Relaxed structures from a DFT study of a Si dangling bond (backed by two Si and one Ge) near the interface of SiO2 on Si0.75Ge0.25(110) strained to Si

They can include metastable forms and reference structures, such as a clean host or a free molecule. Learned potentials proposed many of the starting structures, and made any amorphous part.

A reaction's end (Ge24H7O73Si128, charge +1), relaxed in r2SCAN:
232
Lattice="10.8886 0 0 0 11.5491 0 -0.1192 0.8476 31.2664" pbc="T T T"
Si 2.66 6.04 0.362
Si 1.428 4.025 0.488
Si 1.486 0.342 0.601
Si 7.938 2.162 0.61
Si 7.983 6.083 0.619
Si 1.423 7.988 0.636
Si 2.747 9.919 0.685
Si 6.631 0.222 0.84
Si 2.913 2.212 0.76
Si 6.695 4.146 0.823
Si 6.722 8.033 0.824
Si 8.075 9.943 0.781
H 3.332 5.71 1.761
Si 9.495 2.204 2.446
Si 0.011 0.309 2.498
Si 0.017 4.128 2.455
Si 9.499 6.032 2.459
Ge 0.02 7.956 2.583
Si 9.539 9.932 2.606
Si 3.979 9.935 2.695
Si 5.361 0.263 2.778
Si 4.038 2.187 2.791
Ge 5.48 4.066 2.837
Ge 5.44 8.068 2.793
Si 4.24 6.056 3.036
Si 1.238 0.276 4.542
Si 8.193 2.18 4.479
Si 1.289 4.148 4.493
Si 8.217 6.049 4.499
Si 6.791 0.294 4.622
Si 1.305 7.966 4.624
Ge 2.654 9.916 4.647
Ge 8.204 9.917 4.605
Ge 2.623 2.197 4.66
Si 6.904 4.116 4.702
Si 2.644 6.049 4.702
Si 6.848 7.956 4.696
Si -0.02 0.245 6.522
Ge 9.483 2.164 6.498
Ge -0.015 4.153 6.502
Si 9.505 6.093 6.476
Si 5.47 0.26 6.569
Ge 4.085 2.206 6.605
Si 5.484 4.138 6.576
Si 4.103 6.044 6.567
Si -0.021 7.986 6.563
Si 5.445 7.98 6.588
Si 4.091 9.905 6.574
Si 9.521 9.897 6.59
Ge 8.132 6.062 8.435
Ge 1.356 0.266 8.484
Si 6.798 0.267 8.501
Si 2.709 2.221 8.544
Si 8.135 2.189 8.481
Si 1.341 4.106 8.49
Si 6.785 4.101 8.513
Ge 2.719 6.05 8.516
Si 1.345 8 8.49
Si 6.761 8.008 8.54
Si 2.748 9.875 8.513
Si 8.154 9.901 8.508
Si 9.497 2.186 10.406
Si -0.007 4.085 10.419
Ge 9.55 6.062 10.412
Si 0.022 8.019 10.443
Si 9.52 9.9 10.424
Si -0.027 11.819 10.449
Si 4.019 2.202 10.478
Ge 5.424 4.123 10.476
Si 4.087 6.084 10.46
Si 5.437 7.987 10.491
Si 4.044 9.863 10.481
Ge 5.412 11.815 10.454
Si 8.139 2.19 12.334
Si 2.683 2.186 12.405
Si 1.324 4.1 12.362
Si 6.79 4.092 12.427
Ge 2.68 6.063 12.374
Ge 8.139 6.051 12.396
Si 1.314 8.018 12.418
Si 6.751 7.991 12.446
Si 2.712 9.899 12.427
Ge 8.166 9.898 12.395
Si 1.35 11.804 12.37
Si 6.782 11.833 12.41
Si 4.06 2.17 14.314
Ge 9.524 2.214 14.266
Si 0.01 4.149 14.306
Si 5.429 4.07 14.343
Ge 4.106 6.064 14.349
Si 9.534 6.061 14.318
Si 5.421 11.824 14.328
Si -0.026 7.978 14.364
Si 5.43 8.031 14.403
Si 4.036 9.918 14.397
Si 9.491 9.864 14.381
Ge 0.019 11.779 14.358
Si 1.456 4.095 16.165
Ge 8.084 6.05 16.207
Si 2.775 2.164 16.27
Ge 8.204 2.191 16.284
Si 6.743 4.088 16.279
Si 2.725 6.031 16.275
Si 8.082 9.907 16.264
Si 1.351 11.844 16.347
Si 6.758 11.825 16.258
Ge 1.307 7.969 16.372
Si 6.699 8.015 16.393
Si 2.709 9.918 16.381
Si 0.192 4.192 18.087
Si 9.521 5.939 18.067
Si 4.108 2.175 18.221
Si 9.667 2.324 18.197
Si 5.436 4.104 18.244
Si 4.031 5.987 18.213
Si 9.411 9.963 18.176
Si 5.446 11.792 18.209
Si 10.67 7.973 18.263
Si -0.037 11.807 18.277
Si 5.291 7.939 18.365
Si 4.003 9.965 18.38
H 3.183 2.16 19.395
O 8.623 2.754 19.401
O 8.592 5.507 19.364
O 1.051 4.338 19.503
O 6.431 11.728 19.527
O 6.377 4.105 19.605
O 3.1 5.999 19.57
O 8.511 10.081 19.557
O 0.858 11.579 19.639
O 6.102 7.665 19.795
O 3.128 10.258 19.758
Si 7.956 4.131 19.945
Si 1.915 5.344 20.443
Si 0.282 7.928 20.546
Si 7.415 10.85 20.456
Si 1.783 10.645 20.59
O 1.009 6.549 21.027
O 1.082 9.257 21.027
H 9.844 7.966 21.191
Si 6.103 8.185 21.321
O 6.632 9.715 21.305
O 8.256 4.142 21.506
O 8.084 11.887 21.496
O 2.52 4.522 21.684
O 4.621 8.206 21.993
O 2.003 11.471 21.951
O 6.985 7.214 22.295
O 3.14 2.115 22.601
O 4.98 4.011 22.59
Si 3.386 3.707 22.747
Si 7.711 0.84 22.985
O 6.628 2.029 22.997
Si 8.743 4.611 22.95
O 9.198 6.174 23.022
Si 2.12 0.992 23.154
O 9.996 3.729 23.431
Si 8.104 7.285 23.479
O 0.741 1.703 23.622
Si 6.111 3.426 23.608
Si 4.441 8.339 23.597
O 9.063 1.271 23.727
O 8.417 8.88 23.652
O 7.024 11.181 23.78
O 7.402 4.377 23.852
O 3.19 9.273 23.968
Si 10.231 2.29 24.14
O 4.124 6.869 24.224
O 5.812 8.941 24.236
O 2.961 4.073 24.28
Si 7.224 9.725 24.398
O 2.701 11.784 24.47
H 0.366 9.224 24.698
O 0.775 10.084 24.814
O 7.827 6.868 25.045
Si 2.375 10.27 24.95
O 5.368 3.271 25.052
Si 3.926 3.811 25.563
O 10.109 2.519 25.75
Si 3.631 6.701 25.759
O 2.026 6.941 25.889
O 7.582 9.935 25.965
O 10.305 7.159 26.114
O 9.078 4.888 26.311
O 4.042 5.242 26.327
Si 8.822 6.483 26.263
H 6.685 0.743 26.454
O 3.284 2.7 26.53
O 2.839 10.015 26.492
O 4.388 7.86 26.589
Si 9.445 3.429 26.903
Si 0.807 7.034 26.939
Si 6.76 10.926 26.965
O 5.287 10.328 27.154
Si 4.07 9.302 27.252
O 8.105 2.813 27.59
O 8.164 7.04 27.629
O 1.374 1.323 27.776
Si 2.65 2.293 27.94
O 0.839 5.773 27.932
O 1.008 8.303 27.913
O 10.466 3.546 28.157
O 7.454 10.918 28.432
O 9.853 12.064 28.537
O 2.16 3.638 28.717
O 9.661 9.461 28.669
Si 0.752 4.43 28.795
O 3.868 8.931 28.827
O 3.723 1.494 28.859
O 7.374 4.962 28.936
Si 0.528 12.151 28.941
Si 7.45 3.361 28.964
Si 7.447 6.56 28.98
Si 0.329 9.215 29.035
O 5.928 2.846 29.064
O 5.944 7.174 29.072
O 1.096 10.64 29.115
Si 8.914 10.846 29.064
Si 4.775 8.015 29.801
Si 4.802 2.074 29.908
O 8.307 2.911 30.284
O 8.335 6.992 30.284
O 0.658 1.354 30.378
O 0.436 4.76 30.355
O 3.751 6.971 30.55
O 0.419 8.577 30.526
O 8.858 10.916 30.678
O 5.511 0.914 30.784
H 3.565 10.759 30.808
O 4.015 3.075 30.913
O 5.469 8.977 30.892
H 5.562 5.056 31.01

A reaction's end (Ge24H7O73Si128, charge +1), relaxed in r2SCAN:
232
Lattice="10.8886 0 0 0 11.5491 0 -0.1192 0.8476 31.2664" pbc="T T T"
Si 1.506 4.107 0.534
Si 1.509 0.335 0.592
Si 7.973 2.094 0.622
Si 7.987 6.14 0.605
Si 1.455 7.912 0.627
Si 2.856 6.051 0.68
Si 2.729 9.887 0.686
Si 2.911 2.223 0.765
Si 6.693 8.07 0.826
Si 8.097 9.941 0.79
Si 6.618 0.191 0.86
Si 6.853 4.12 1.027
Si 0.026 0.306 2.492
Si 9.506 2.205 2.474
Si 0.026 4.123 2.45
Si 9.492 6.02 2.475
Ge 0.019 7.955 2.557
Si 9.549 9.931 2.613
Si 4.014 6.075 2.713
Si 3.981 9.909 2.683
Si 5.352 0.245 2.795
Si 4.035 2.166 2.789
Ge 5.398 8.005 2.79
Ge 5.365 4.129 2.85
Si 1.239 0.274 4.541
Si 8.161 2.189 4.478
Si 1.283 4.162 4.493
Si 8.199 6.05 4.503
Si 6.787 0.286 4.628
Si 2.667 6.048 4.614
Si 1.295 7.943 4.608
Ge 2.643 9.901 4.631
Ge 8.194 9.907 4.599
Ge 2.612 2.203 4.655
Si 6.866 4.13 4.678
Si 6.826 7.955 4.669
Si 10.854 0.246 6.511
Ge 9.469 2.171 6.49
Ge -0.019 4.152 6.5
Si 4.08 6.046 6.514
Si 9.498 6.089 6.474
Si 5.456 0.256 6.567
Ge 4.076 2.207 6.599
Si 5.464 4.145 6.568
Si -0.025 7.981 6.552
Si 5.434 7.974 6.571
Si 4.078 9.898 6.563
Si 9.514 9.891 6.582
Ge 8.123 6.063 8.431
Ge 1.344 0.268 8.476
Si 6.789 0.265 8.497
Si 2.7 2.22 8.539
Si 8.123 2.189 8.475
Si 1.336 4.108 8.486
Si 6.776 4.103 8.501
Ge 2.717 6.052 8.482
Si 1.337 7.996 8.481
Si 6.749 8.007 8.526
Si 2.737 9.874 8.503
Si 8.146 9.898 8.5
Si 9.489 2.187 10.399
Si -0.013 4.087 10.415
Si 4.077 6.086 10.438
Ge 9.543 6.062 10.407
Si 0.017 8.019 10.436
Si 9.513 9.9 10.418
Si -0.035 11.819 10.443
Si 4.013 2.201 10.472
Ge 5.416 4.125 10.466
Si 5.429 7.987 10.481
Si 4.035 9.863 10.472
Ge 5.405 11.815 10.452
Si 8.134 2.191 12.328
Si 2.679 2.187 12.401
Si 1.32 4.101 12.357
Si 6.784 4.093 12.42
Ge 2.677 6.064 12.361
Ge 8.134 6.053 12.393
Si 1.309 8.019 12.412
Si 6.745 7.993 12.438
Si 2.707 9.9 12.422
Ge 8.162 9.898 12.391
Si 1.344 11.805 12.365
Si 6.777 11.834 12.407
Si 4.057 2.171 14.311
Ge 9.521 2.216 14.261
Si 5.426 4.072 14.34
Si 0.009 4.151 14.303
Ge 4.101 6.066 14.34
Si 9.531 6.063 14.315
Si 5.419 11.825 14.328
Si -0.027 7.98 14.361
Si 5.426 8.033 14.398
Si 4.032 9.919 14.393
Si 9.487 9.865 14.38
Ge 0.016 11.781 14.355
Si 1.457 4.098 16.162
Ge 8.081 6.053 16.206
Si 2.777 2.167 16.269
Ge 8.202 2.192 16.28
Si 6.741 4.09 16.277
Si 2.728 6.033 16.273
Si 8.081 9.909 16.266
Si 1.352 11.847 16.345
Si 6.756 11.827 16.261
Ge 1.308 7.972 16.37
Si 6.695 8.018 16.39
Si 2.711 9.922 16.381
Si 0.191 4.194 18.082
Si 9.52 5.94 18.064
Si 4.111 2.179 18.223
Si 9.667 2.325 18.191
Si 5.44 4.108 18.249
Si 4.034 5.99 18.213
Si 9.412 9.967 18.177
Si 5.452 11.798 18.219
Si 10.668 7.974 18.26
Si -0.034 11.81 18.275
Si 5.29 7.945 18.366
Si 4.005 9.972 18.385
H 3.183 2.165 19.395
O 8.623 2.753 19.396
O 8.595 5.507 19.366
O 1.048 4.338 19.5
O 6.439 11.74 19.539
O 6.382 4.108 19.612
O 3.101 5.996 19.57
O 8.521 10.097 19.565
O 0.857 11.582 19.642
O 6.108 7.68 19.796
O 3.128 10.265 19.764
Si 7.963 4.13 19.946
Si 1.913 5.341 20.441
Si 0.282 7.926 20.542
Si 7.427 10.864 20.467
Si 1.779 10.646 20.593
O 1.01 6.548 21.026
O 1.081 9.254 21.025
H 9.845 7.962 21.189
Si 6.109 8.199 21.322
O 6.645 9.726 21.314
O 8.28 4.135 21.506
O 8.098 11.895 21.515
O 2.515 4.516 21.682
O 4.626 8.223 21.992
O 1.989 11.463 21.963
O 6.987 7.223 22.297
O 3.134 2.107 22.597
O 4.975 4.003 22.588
Si 3.381 3.698 22.743
Si 7.721 0.846 23.005
O 6.631 2.03 23.006
Si 8.747 4.613 22.954
O 9.198 6.178 23.026
Si 2.116 0.986 23.162
O 9.997 3.737 23.459
Si 8.102 7.287 23.484
O 0.741 1.702 23.637
Si 6.11 3.429 23.607
Si 4.445 8.345 23.597
O 8.417 8.88 23.671
O 9.059 1.288 23.769
O 7.397 4.385 23.844
O 7.035 11.186 23.798
O 3.191 9.272 23.977
Si 10.24 2.3 24.168
O 4.134 6.868 24.213
O 5.811 8.948 24.244
O 2.955 4.06 24.278
Si 7.224 9.727 24.413
O 2.707 11.784 24.478
H 0.389 9.229 24.657
O 0.788 10.077 24.855
O 7.817 6.86 25.047
Si 2.389 10.27 24.968
O 5.369 3.28 25.054
Si 3.922 3.809 25.56
Si 3.623 6.701 25.743
O 10.151 2.539 25.783
O 2.018 6.962 25.846
O 7.567 9.93 25.984
O 10.292 7.167 26.109
O 9.083 4.89 26.327
O 4.021 5.242 26.32
Si 8.818 6.483 26.261
O 3.297 2.697 26.54
O 2.873 10.026 26.505
H 6.614 12.262 26.478
O 4.385 7.844 26.588
Si 9.484 3.448 26.936
Si 0.81 7.053 26.91
Si 6.747 10.903 27.001
Si 4.062 9.265 27.288
O 5.305 10.263 27.266
O 8.139 2.82 27.613
O 8.142 7.026 27.629
O 1.386 1.333 27.784
O 0.873 5.786 27.891
O 1.009 8.328 27.872
Si 2.655 2.309 27.95
O 10.481 3.599 28.21
O 7.48 10.935 28.446
O 9.873 12.062 28.536
O 2.181 3.656 28.727
O 9.678 9.455 28.697
Si 0.792 4.485 28.817
O 3.819 8.847 28.847
O 3.724 1.517 28.886
Si 0.546 12.147 28.946
Si 7.483 3.352 28.986
O 7.375 4.954 29.002
Si 7.447 6.557 28.988
Si 0.355 9.204 29.037
O 5.96 2.838 29.104
O 5.933 7.129 29.124
O 1.112 10.637 29.122
Si 8.938 10.847 29.075
Si 4.764 8 29.849
Si 4.814 2.07 29.927
O 8.342 2.9 30.303
O 8.346 6.997 30.283
O 0.666 1.357 30.378
O 0.543 4.88 30.37
O 0.471 8.528 30.503
O 3.84 6.963 30.696
O 8.876 10.935 30.688
O 5.494 0.9 30.804
O 5.513 9.041 30.835
H 3.554 10.741 30.812
O 4.076 3.125 30.939
H 5.632 5.294 30.867
H 5.279 4.613 31.073

A reaction's end (Ge24H7O73Si128, charge +1), relaxed in HSE06:
232
Lattice="10.8886 0 0 0 11.5491 0 -0.1192 0.8476 31.2664" pbc="T T T"
H 5.504 4.192 0.044
Si 1.5 4.098 0.536
Si 1.493 0.325 0.628
Si 7.993 2.092 0.608
Si 6.852 4.144 0.638
Si 8.032 6.166 0.586
Si 2.849 6.042 0.652
Si 1.458 7.913 0.651
Si 2.728 9.888 0.711
Si 2.894 2.211 0.76
Si 6.696 8.056 0.841
Si 8.079 9.941 0.791
Si 6.619 0.207 0.851
H 6.655 4.165 2.183
Si 0.006 0.306 2.515
Si 9.501 2.21 2.47
Si 0.021 4.127 2.451
Si 9.5 6.029 2.469
Ge 0.019 7.959 2.579
Si 9.537 9.931 2.615
Si 3.997 6.11 2.696
Si 3.976 9.909 2.702
Si 5.365 0.229 2.796
Si 4.019 2.122 2.78
Ge 5.41 8.018 2.81
Ge 5.219 4.131 3.113
Si 8.154 2.189 4.476
Si 1.278 4.168 4.488
Si 8.197 6.057 4.5
Si 1.229 0.269 4.553
Si 6.784 0.287 4.637
Si 2.663 6.052 4.619
Si 1.295 7.952 4.624
Ge 8.193 9.908 4.605
Ge 2.603 2.204 4.668
Si 6.825 7.955 4.693
Ge 2.646 9.908 4.652
Si 6.878 4.134 4.79
Si 10.848 0.247 6.521
Ge 9.464 2.173 6.49
Ge -0.021 4.155 6.5
Si 4.077 6.052 6.522
Si 9.494 6.092 6.471
Si 5.457 0.257 6.576
Ge 4.073 2.205 6.613
Si 5.454 4.15 6.642
Si 5.431 7.977 6.586
Si 10.861 7.982 6.561
Si 4.08 9.902 6.578
Si 9.512 9.892 6.588
Ge 8.123 6.067 8.433
Ge 1.34 0.267 8.483
Si 6.79 0.267 8.501
Si 2.693 2.222 8.547
Si 8.123 2.19 8.48
Si 1.331 4.109 8.488
Si 6.78 4.104 8.549
Ge 2.709 6.056 8.486
Si 1.332 8.002 8.487
Si 6.747 8.011 8.536
Si 2.735 9.875 8.511
Si 8.144 9.9 8.502
Si 9.488 2.188 10.4
Si -0.016 4.086 10.414
Si 4.074 6.091 10.44
Ge 9.546 6.066 10.407
Si 0.015 8.026 10.44
Si 9.509 9.902 10.418
Si -0.04 11.82 10.447
Si 4.007 2.202 10.476
Ge 5.408 4.127 10.494
Si 5.427 7.99 10.485
Si 4.032 9.862 10.476
Ge 5.401 11.815 10.452
Si 8.13 2.193 12.323
Si 2.672 2.187 12.399
Si 1.318 4.102 12.352
Si 6.783 4.094 12.433
Ge 2.671 6.069 12.358
Ge 8.132 6.056 12.391
Si 1.305 8.026 12.412
Si 6.741 7.995 12.439
Si 2.706 9.902 12.421
Ge 8.158 9.901 12.39
Si 1.343 11.804 12.361
Si 6.774 11.837 12.406
Si 4.054 2.171 14.302
Ge 9.523 2.218 14.25
Si 5.42 4.071 14.339
Si 0.008 4.155 14.294
Ge 4.1 6.069 14.334
Si 9.533 6.066 14.308
Ge 0.015 11.78 14.348
Si 5.415 11.827 14.322
Si -0.029 7.983 14.356
Si 5.424 8.038 14.394
Si 4.03 9.922 14.387
Si 9.484 9.864 14.376
Si 1.459 4.099 16.147
Ge 8.074 6.057 16.191
Si 6.754 11.828 16.248
Si 2.777 2.168 16.256
Ge 8.201 2.193 16.266
Si 6.741 4.09 16.264
Si 2.725 6.036 16.264
Si 8.075 9.911 16.256
Si 1.356 11.85 16.331
Ge 1.303 7.973 16.365
Si 6.69 8.023 16.384
Si 2.707 9.924 16.369
Si 9.516 5.939 18.047
Si 0.191 4.198 18.063
Si 4.115 2.18 18.203
Si 9.673 2.328 18.171
Si 5.446 4.105 18.229
Si 4.038 5.985 18.198
Si 10.655 7.976 18.247
Si 9.409 9.976 18.164
Si 5.448 11.796 18.202
Si -0.032 11.814 18.254
Si 5.281 7.947 18.357
Si 3.998 9.976 18.369
O 8.598 5.496 19.346
H 3.19 2.17 19.373
O 8.636 2.75 19.378
O 1.046 4.346 19.477
O 6.428 11.73 19.521
O 6.391 4.096 19.584
O 3.109 5.979 19.551
O 8.527 10.12 19.551
O 0.857 11.59 19.619
O 3.123 10.28 19.742
O 6.093 7.685 19.784
Si 7.968 4.122 19.926
Si 1.915 5.342 20.419
Si 0.284 7.929 20.524
Si 7.422 10.868 20.452
Si 1.774 10.655 20.571
O 1.023 6.557 20.994
O 1.081 9.26 20.988
H 9.857 7.961 21.187
Si 6.114 8.197 21.311
O 6.652 9.72 21.291
O 8.276 4.123 21.485
O 8.075 11.902 21.504
O 2.505 4.517 21.661
O 1.967 11.466 21.944
O 4.639 8.222 21.992
O 6.998 7.223 22.277
O 3.089 2.109 22.579
O 4.953 3.976 22.567
Si 3.358 3.693 22.724
Si 8.727 4.598 22.937
Si 7.7 0.833 22.998
O 6.612 2.015 23.015
O 9.189 6.157 23.004
Si 2.086 0.982 23.148
O 9.96 3.712 23.456
Si 8.11 7.278 23.466
O 0.708 1.685 23.631
Si 6.086 3.419 23.593
Si 4.458 8.344 23.594
O 8.43 8.869 23.648
O 9.036 1.263 23.768
O 7.367 4.385 23.811
O 7.02 11.162 23.776
O 3.227 9.297 23.97
Si 10.21 2.28 24.167
O 4.112 6.879 24.209
O 5.836 8.914 24.238
O 2.94 4.067 24.254
Si 7.239 9.711 24.395
O 2.69 11.789 24.459
H 0.419 9.197 24.703
O 0.809 10.059 24.84
O 5.345 3.283 25.038
O 7.844 6.859 25.033
Si 2.404 10.275 24.959
Si 3.899 3.814 25.539
Si 3.612 6.708 25.739
O 10.118 2.516 25.781
O 2.01 6.97 25.858
O 7.599 9.927 25.957
O 10.293 7.184 26.148
O 9.123 4.889 26.283
O 4.006 5.244 26.299
Si 8.829 6.474 26.253
O 3.255 2.707 26.508
O 2.892 10.033 26.493
H 6.668 12.265 26.461
O 4.38 7.843 26.582
Si 9.486 3.457 26.926
Si 0.815 7.058 26.936
Si 6.779 10.9 26.973
O 5.33 10.27 27.204
Si 4.088 9.276 27.269
O 8.123 2.899 27.62
O 8.114 6.951 27.619
O 1.401 1.32 27.816
Si 2.666 2.307 27.937
O 0.884 5.788 27.907
O 1.028 8.323 27.905
O 10.492 3.604 28.19
O 7.502 10.913 28.42
O 9.886 12.052 28.561
O 2.186 3.649 28.715
O 9.698 9.453 28.704
O 3.779 1.533 28.826
Si 0.803 4.477 28.812
O 3.872 8.88 28.834
Si 7.501 3.364 29.03
Si 7.458 6.576 29.022
Si 0.557 12.139 28.973
O 5.97 2.889 29.131
O 5.941 7.131 29.121
Si 0.367 9.204 29.061
Si 8.946 10.835 29.079
O 7.438 4.971 29.202
O 1.124 10.632 29.153
Si 4.768 7.991 29.842
Si 4.816 2.095 29.918
O 8.373 2.808 30.295
O 8.374 7.127 30.258
O 0.67 1.339 30.409
O 0.552 4.86 30.369
O 0.475 8.537 30.531
O 3.785 6.98 30.647
O 8.85 10.912 30.687
O 5.509 0.927 30.792
H 3.561 10.755 30.846
O 4.002 3.072 30.92
O 5.498 9.001 30.87

A reaction's end (Ge24H7O73Si128, charge +1), relaxed in HSE06:
232
Lattice="10.8886 0 0 0 11.5491 0 -0.1192 0.8476 31.2664" pbc="T T T"
Si 1.516 4.117 0.534
Si 1.512 0.342 0.613
Si 7.966 2.103 0.63
Si 7.985 6.138 0.615
Si 1.465 7.913 0.648
Si 2.875 6.058 0.69
Si 2.729 9.892 0.712
Si 2.921 2.231 0.762
Si 6.695 8.079 0.846
Si 8.092 9.95 0.804
Si 6.611 0.197 0.875
Si 6.939 4.128 1.126
Si 0.022 0.313 2.502
Si 9.502 2.224 2.497
Si 0.032 4.133 2.451
Si 9.494 6.022 2.5
Ge 0.021 7.963 2.572
Si 9.55 9.942 2.621
Si 4.019 6.078 2.728
Si 3.988 9.913 2.698
Si 5.354 0.25 2.814
Si 4.035 2.163 2.792
Ge 5.367 4.125 2.841
Ge 5.403 8.002 2.813
Si 1.235 0.283 4.546
Si 8.159 2.193 4.489
Si 1.283 4.171 4.496
Si 8.202 6.054 4.517
Si 6.788 0.291 4.641
Si 2.671 6.051 4.623
Si 1.299 7.947 4.62
Ge 2.647 9.905 4.642
Ge 8.197 9.913 4.607
Ge 2.612 2.21 4.66
Si 6.876 4.135 4.696
Si 6.831 7.958 4.688
Si 10.856 0.248 6.515
Ge 9.471 2.175 6.498
Ge -0.018 4.158 6.503
Si 4.08 6.052 6.521
Si 9.5 6.096 6.483
Si 5.459 0.26 6.577
Ge 4.077 2.21 6.604
Si 5.461 4.151 6.572
Si -0.023 7.986 6.558
Si 5.435 7.978 6.581
Si 4.082 9.905 6.572
Si 9.517 9.895 6.588
Ge 8.122 6.07 8.435
Ge 1.347 0.271 8.479
Si 6.793 0.269 8.501
Si 2.7 2.226 8.541
Si 8.123 2.193 8.479
Si 1.337 4.112 8.489
Si 6.778 4.107 8.501
Ge 2.716 6.057 8.486
Si 1.338 8.003 8.483
Si 6.748 8.015 8.533
Si 2.74 9.877 8.508
Si 8.148 9.903 8.502
Si 9.49 2.192 10.398
Si -0.012 4.089 10.413
Si 4.079 6.093 10.439
Ge 9.547 6.068 10.407
Si 0.018 8.028 10.435
Si 9.514 9.905 10.416
Si -0.036 11.824 10.442
Si 4.011 2.206 10.471
Ge 5.415 4.129 10.464
Si 5.43 7.993 10.484
Si 4.036 9.865 10.474
Ge 5.404 11.818 10.452
Si 8.134 2.196 12.323
Si 2.676 2.19 12.395
Si 1.321 4.105 12.351
Si 6.785 4.096 12.414
Ge 2.675 6.071 12.358
Ge 8.134 6.058 12.39
Si 1.309 8.027 12.408
Si 6.745 7.998 12.438
Si 2.708 9.905 12.419
Ge 8.163 9.903 12.388
Si 1.346 11.808 12.358
Si 6.778 11.84 12.405
Si 4.057 2.174 14.298
Ge 9.525 2.22 14.251
Si 5.423 4.073 14.325
Si 0.012 4.157 14.294
Ge 4.104 6.071 14.334
Si 9.536 6.068 14.308
Ge 0.018 11.783 14.347
Si 5.418 11.829 14.321
Si -0.025 7.985 14.353
Si 5.427 8.041 14.394
Si 4.033 9.925 14.386
Si 9.488 9.867 14.375
Si 1.464 4.101 16.146
Ge 8.075 6.059 16.19
Si 6.756 11.829 16.249
Si 2.783 2.17 16.254
Ge 8.202 2.195 16.268
Si 6.743 4.092 16.254
Si 2.73 6.038 16.266
Si 8.078 9.912 16.256
Si 1.36 11.853 16.331
Ge 1.308 7.976 16.362
Si 6.691 8.025 16.387
Si 2.712 9.927 16.37
Si 9.519 5.94 18.044
Si 0.194 4.199 18.061
Si 4.12 2.182 18.201
Si 9.675 2.33 18.173
Si 5.45 4.106 18.222
Si 4.041 5.985 18.202
Si 10.657 7.977 18.242
Si 9.413 9.978 18.163
Si 5.453 11.797 18.206
Si -0.028 11.817 18.254
Si 5.283 7.949 18.364
Si 3.999 9.979 18.375
O 8.605 5.5 19.346
H 3.194 2.176 19.37
O 8.646 2.754 19.386
O 1.048 4.343 19.475
O 6.435 11.732 19.524
O 6.398 4.098 19.575
O 3.117 5.968 19.559
O 8.534 10.124 19.551
O 0.857 11.592 19.621
O 3.122 10.282 19.747
O 6.093 7.688 19.793
Si 7.972 4.127 19.927
Si 1.915 5.337 20.421
Si 0.282 7.925 20.519
Si 7.43 10.871 20.455
Si 1.77 10.653 20.574
O 1.024 6.555 20.99
O 1.077 9.257 20.985
H 9.854 7.952 21.181
Si 6.113 8.205 21.318
O 6.663 9.723 21.295
O 8.27 4.137 21.487
O 8.085 11.903 21.508
O 2.493 4.512 21.671
O 4.634 8.247 21.991
O 1.954 11.454 21.954
O 6.982 7.23 22.296
O 3.083 2.096 22.566
O 4.941 3.973 22.573
Si 3.347 3.68 22.727
Si 8.716 4.604 22.943
Si 7.702 0.837 23
O 6.611 2.017 23.003
O 9.174 6.164 23.022
Si 2.076 0.979 23.15
O 9.952 3.72 23.459
Si 8.092 7.28 23.488
O 0.702 1.691 23.629
Si 6.078 3.413 23.593
Si 4.449 8.362 23.593
O 8.417 8.87 23.669
O 9.031 1.274 23.779
O 7.354 4.384 23.813
O 7.019 11.169 23.779
O 3.214 9.307 23.973
Si 10.208 2.29 24.172
O 4.107 6.893 24.199
O 5.822 8.932 24.248
O 2.925 4.031 24.261
Si 7.229 9.721 24.408
O 2.679 11.795 24.469
H 0.42 9.204 24.662
O 0.8 10.058 24.861
O 5.338 3.262 25.037
Si 2.396 10.28 24.971
O 7.824 6.859 25.055
Si 3.895 3.798 25.541
Si 3.604 6.711 25.726
O 10.127 2.532 25.786
O 2.003 6.969 25.845
O 7.583 9.939 25.97
O 10.291 7.149 26.132
O 9.069 4.879 26.311
O 4.008 5.244 26.266
Si 8.815 6.471 26.271
O 3.273 2.713 26.55
O 2.889 10.034 26.503
H 6.625 12.261 26.481
O 4.364 7.836 26.591
Si 9.472 3.45 26.939
Si 0.81 7.044 26.924
Si 6.76 10.899 26.993
O 5.322 10.25 27.242
Si 4.073 9.265 27.287
O 8.136 2.839 27.637
O 8.152 6.991 27.649
O 1.399 1.301 27.804
O 0.905 5.774 27.895
O 1.003 8.312 27.894
Si 2.654 2.297 27.962
O 10.469 3.62 28.206
O 7.496 10.917 28.434
H 4.48 5.111 28.542
O 9.886 12.042 28.558
O 9.684 9.441 28.734
O 2.145 3.617 28.75
Si 0.788 4.482 28.823
O 3.74 1.526 28.887
O 3.844 8.866 28.852
Si 7.477 3.363 29.011
O 7.313 4.958 29.03
Si 7.44 6.554 29.011
Si 0.558 12.125 28.967
O 5.991 2.777 29.123
O 5.973 7.216 29.128
Si 0.36 9.189 29.062
O 1.119 10.617 29.148
Si 8.941 10.834 29.086
H 4.282 5.02 29.249
Si 4.813 2.079 29.949
Si 4.783 8.027 29.866
O 8.355 2.94 30.328
O 8.354 6.968 30.306
O 0.674 1.331 30.399
O 0.551 4.892 30.375
O 0.486 8.52 30.528
O 3.861 7.004 30.726
O 8.849 10.933 30.695
O 5.474 0.905 30.842
H 3.551 10.753 30.838
O 4.066 3.119 30.949
O 5.514 9.066 30.868
